Calculated properties

We ran r²SCAN on hexagonal ScZr<sub>2</sub>TaSnC<sub>3</sub> [P6<sub>3</sub>mc, #186] and found that its density is 7.87 g/cm³, its energy above competing phases is -10 meV/atom, its cohesive energy is 7.08 eV/atom and its states at Fermi level is 0.29 per eV per atom.

We ran vdW-DF-cx on tetragonal W-Re-Ga compound WReGa [P4/nmm, #129] and found that its density is 16.42 g/cm³, its energy above competing phases is 2 meV/atom and its states at Fermi level is 0.16 per eV per atom.

We ran r²SCAN on tetragonal Pd-Au-Al compound PdAu<sub>17</sub>Al<sub>36</sub> [P4/mmm, #123] and found that its density is 7.54 g/cm³, its energy above competing phases is 4 meV/atom, its cohesive energy is 4.04 eV/atom and its states at Fermi level is 0.31 per eV per atom.

We ran r²SCAN on BaB4O7 [Pnma] and found that its density is 4.55 g/cm³, its energy above competing phases is -14 meV/atom and its cohesive energy is 6.70 eV/atom. Experimentally, BaB4O7 (monoclinic, P21/c) has a density of 3.57 g/cm³ (single crystal).

When hexagonal Th-Pt-Al compound ThPt<sub>3</sub>Al<sub>2</sub> [P6/mmm, #191] is calculated with r²SCAN, the density is 13.48 g/cm³, the energy above competing phases is 107 meV/atom, the cohesive energy is 6.13 eV/atom and the states at Fermi level is 0.47 per eV per atom.

When orthorhombic Cu<sub>2</sub>Cd<sub>2</sub>Zn<sub>5</sub>GeS<sub>10</sub> [Pmm2, #25] is calculated with r²SCAN+rVV10, the density is 4.45 g/cm³, the energy above competing phases is 33 meV/atom and the cohesive energy is 3.45 eV/atom.

When delta′-NbN [P63/mmc] (no spin) is calculated with r²SCAN, the density is 8.33 g/cm³, the cohesive energy is 6.91 eV/atom and the states at Fermi level is 0.173 per eV per atom. As measured, NbN (NaCl type, Fm-3m) has a cohesive energy of 7.49 eV per atom. As measured, NbN (phase not stated) has a density of 8.4 g/cm³ (298 K).

We ran r²SCAN on Sr5Nb16O32 [C2] and found that its density is 5.30 g/cm³, its energy above competing phases is 124 meV/atom, its cohesive energy is 6.58 eV/atom and its states at Fermi level is 0.22 per eV per atom.

We ran r²SCAN+rVV10 on trigonal Sc<sub>18</sub>Sb<sub>4</sub>N<sub>17</sub> [P-3m1, #164] and found that its density is 4.90 g/cm³, its energy above competing phases is 39 meV/atom, its cohesive energy is 6.31 eV/atom and its states at Fermi level is 0.11 per eV per atom.

When AgZn6AlTe2S6 [Cm] is calculated with r²SCAN, the density is 4.56 g/cm³, the energy above competing phases is 63 meV/atom and the cohesive energy is 3.14 eV/atom.

When monoclinic potassium tetrachlorostannate(II) [Cc, #9] is calculated with r²SCAN, the density is 2.72 g/cm³, the energy above competing phases is 2 meV/atom and the cohesive energy is 3.24 eV/atom.

We ran r²SCAN on cubic Pt-In compound Pt<sub>7</sub>In<sub>16</sub> [Fm-3m, #225] (no spin) and found that its density is 10.26 g/cm³, its cohesive energy is 3.94 eV/atom and its states at Fermi level is 0.389 per eV per atom.